Simulation summary

We ran r²SCAN on a Ga atom (bonded to 4 O; 3.42 Å from the defect) at interstitial H (charge -1; as a hydroxyl; nearest metals Ga at 2.5 Å, Ga at 2.7 Å, In at 2.7 Å, Ga at 3.3 Å and Zn at 3.3 Å) in a-InGaZnO$_4$ (low density, 5.24 g/cc) (remark: such values missed their lab check; a learned potential made the glass; metals trap two of the electrons, and in HSE06 such forms are almost never as stable as charge +1; includes a lasting rearrangement of the glass) and found that its nuclear quadrupole coupling constant C_Q of ⁷¹Ga is 14.9 MHz and its EFG tensor asymmetry is 0.37.

We ran RPBE//rev-vdW-DF2 on the reaction Al(CH3)* → Al* + CH3* on Al/Sc-terminated Al3Sc(111) precovered with 13.8 Al per nm² (1.16 nm² cell) and found that its forward activation barrier from the adsorbed reactant is 1.09 eV, its reverse barrier referenced to the products adsorbed separately is 0.50 eV and its TS energy shift, covered minus clean surface, gas-referenced is 0.00 eV.

We ran rev-vdW-DF2 on the band of the C-C stretch of CH bonded to two C (mixed with the bend of CH bonded to two C; skeletal bend at Si bonded to C and three O; the 3rd highest in wavenumber of 4 such; one mode per cell) at the reacting site after the step O-H* + SiPh(OMe)3 → O-SiPh(OMe)2* + MeOH on a-SiO$_2$ with 4.1 surface OH sites per nm² (1.5 nm² per periodic cell) (remark: one small patch, and a learned potential made the glass; the product may have lower forms) and found that its average length of the bonds undergoing the stretching vibration is 1.406 Å.

We ran harmonic transition-state theory on r²SCAN+rVV10//rev-vdW-DF2 on Al(CH$_3$)$_3$Cl* + RuCl(CO)$_3$* → Ru(CH$_3$)Cl(CO)$_3$* + Al(CH$_3$)$_2$Cl* on RuAl(100) (Al termination) (remark: the same calculation in rev-vdW-DF2 missed its lab check on barriers) and found that its lg(k$_{rev}$/s⁻¹) at 300 °C, site-normalised, unit coverages is 8.5.